Simulation summary

According to HSE06, Rb2Pd3Se4 (Fddd) has a theoretical Eg^dir of 1.84 eV and a theoretical band-gap energy (incl. SOC) of 1.66 eV.
According to RPBE, the (001) surface of Hf5C4O (I4/m) (slab: large) has a RPBE adsorption energy of H of 0.14 eV.
According to HSE06, V2In2O7 (C2/m, #12) has a theoretical Eg^dir of 1.29 eV.
According to r2SCAN+rVV10, Zn2GeSiAs4 (I-4, #82) has a density of 5.07 g/cm^3, an energy relative to competing phases of 0 meV/atom and an atomisation energy per atom of 3.30 eV atom⁻¹.